Computed values

Compound, Symmetry, Functional, Optical reflectivity R at 450 nm [%], Optical reflectivity R at 550 nm [%], Optical reflectivity R at 633 nm [%], Optical reflectivity R at 650 nm [%]
YbNi2Zn3, P6/mmm, r2SCAN, 55, 51, 55, 57
tetragonal CaMg₂Pd₂, I4/mmm, r2SCAN, 56, 66, 74, 75
rhombohedral Sr₂Pd₃Ge, R-3m, r2SCAN, 50, 55, 61, 61
hexagonal Ba₂Sr₂Zn₃Si₅, P-6m2, r2SCAN, 42, 42, 42, 43
orthorhombic SrAuGa, Imm2, r2SCAN, 60, 57, 54, 55
Hf2BN, Cmcm, r2SCAN, 41, 48, 58, 59
orthorhombic ThZr₂Sn, Cmcm, r2SCAN, 52, 53, 56, 56
tetragonal CaRhZnGe₂, I-4m2, r2SCAN, 42, 39, 35, 36
GaV2O4, I41/amd, r²SCAN+U, 15, 13, 12, 11
YNi2Si, P63/mmc, r2SCAN, 41, 52, 53, 52
tetragonal Y₂MgRh₅Si₂, P4/mbm, r2SCAN, 41, 55, 59, 59
tetragonal IrCu₂Zn, P4/mmm, r2SCAN, 54, 58, 61, 60
orthorhombic Y₂Rh₂Al, Immm, r2SCAN, 45, 45, 52, 52
tetragonal FeRuS₂, P-4m2, r²SCAN+rVV10, 42, 47, 45, 44
monoclinic Zr₂ZnSi, P2₁/m, r2SCAN, 43, 43, 45, 46
cubic Y₂RuCu, Fm-3m, r2SCAN, 47, 50, 55, 55
monoclinic YAgZn, C2/m, r2SCAN, 47, 54, 66, 67
orthorhombic TaIr₂Ge₂, Pnnm, r2SCAN, 50, 50, 48, 48
orthorhombic Sr₂AuIn₃, Fmmm, r2SCAN, 40, 56, 66, 67
tetragonal LaPtGeSi₂, I4mm, r2SCAN, 54, 55, 54, 54
monoclinic AuSb₂Se, C2/m, r2SCAN, 78, 85, 87, 87
rhombohedral MgPt₃O₈, R-3m, r²SCAN+rVV10, 22, 20, 16, 17
ScMnPt2, I4/mmm, r2SCAN, 41, 52, 57, 57
tetragonal NbV₂W, P4/mmm, r2SCAN, 57, 57, 56, 56
AgRhSnS3, Cmcm, r2SCAN, 35, 37, 41, 41
tetragonal Mn₂CoNi₂PtAl₂, P-4m2, r2SCAN, 39, 48, 44, 44
tetragonal CaCu₆As₂, P4/mmm, r2SCAN, 41, 54, 54, 54
Ca4PtAu, P4/mmm, r2SCAN, 64, 77, 68, 67
cubic Ce₂Ni₂₁B₆, Fm-3m, r2SCAN, 54, 55, 57, 59
rhombohedral Sc₄RhAg₂In, R-3m, r2SCAN, 41, 42, 46, 46
orthorhombic Ir₃Zn₅, Cmmm, r2SCAN, 51, 53, 54, 54
Pd2Au3Sn2, C2/m, r2SCAN, 52, 64, 65, 66